r2SCAN+rVV10 predicts that ordered K0.5Na0.5NbSe2 in P-3m1 has a computed band-gap energy of 0.79 eV.
DFT-r2SCAN gives LiBeP (lithium beryllium phosphide) in P63mc a heat of formation of -0.62 eV atom⁻¹.
DFT-r2SCAN predicts that BaPd5Sb4 (barium palladium antimonide) in C2/m has a magnetization M of 0.00 μ_B/atom.
DFT-r2SCAN gives V2LiO4 spinel a hyperbolic window width ΔE of 0.00 eV, a CIELAB chroma C*_ab of 16, a color coordinate L* of 35, a CIELAB a* of -5, a CIE b* of -15 and a flat-surface solar absorptance of 75 %.
r2SCAN+rVV10 predicts that Cs2Pt3HfTe6 (cesium platinum hafnium telluride) in R-3m has a volume of 32.8 Å^3/atom.
DFT-r2SCAN gives NiCo3Mn3Li2Ge3 in Imm2 a heat of formation of -0.24 eV atom⁻¹.
DFT-r2SCAN gives In2S3 (indium sulfide) in R3m a heat of formation of -0.74 eV atom⁻¹. As measured, In2S3 (I41/amd) has a formation enthalpy of -82.8 kcal/mol (Knudsen mass spectrometry).
r2SCAN+rVV10 predicts that Au2PdSi2Se6 in Pbam has an incompressibility of 24 GPa.